Computed values

At the SCAN level, IrMo₂Rh (space group Cmmm) shows an electronic density of states near the Fermi level (within about 0.2 eV) of 0.483 states/eV per atom and a mean Fermi speed of 6.745 10⁵ m/s.